Computed values

Task: estimate the GGA-PBEsol result for an ordered Hg0.25Zn0.75S(11-20) slab (#156) (film thickness 9.6 Å).
Answer: average distance from each atom to its closest neighbor 2.309 Å, film thickness (nucleus to nucleus) 8.609 Å and separation of the closest pair of atoms 2.227 Å

Task: estimate the PBE+D3(BJ) result for a sheet of α-SnO (P4/nmm) (3 layers).
Answer: cleaving energy 0.59 J/m²